Q: What does r2SCAN+rVV10 + harmonic transition-state theory on rescaled rev-vdW-DF2 geometries and vibrations give for N diffusion into the Ru(10-11) surface (the most weakly bound atom of an adsorbed layer of 10.6 N atoms/nm² (7 per cell), with the others left on the surface, from its most stable site on the surface to that up to 2.15 Å deep) (remark: not checked against measurements; metastable, as a structure with two adatoms bonded lies lower; the highest saddle may be that of a move along the surface)?
A: The log10 of the rate constant in s⁻¹ (200 °C) is -3.4, the log10 of the rate constant in s⁻¹ (300 °C) is -0.6 and the log10 of the rate constant in s⁻¹ (400 °C) is 1.4.

Q: What does rev-vdW-DF2 + harmonic transition-state theory give for S diffusion into the Mo(111) surface (1.9 S atoms/nm², from its most stable site on the surface to that 2.15 to 4.3 Å deep) (remark: not checked against measurements; the saddle leads to a state with a displaced host atom)?
A: The log10 of the rate constant in s⁻¹ (200 °C) is -58.3, the log10 of the rate constant in s⁻¹ (300 °C) is -46.0 and the log10 of the rate constant in s⁻¹ (400 °C) is -37.3.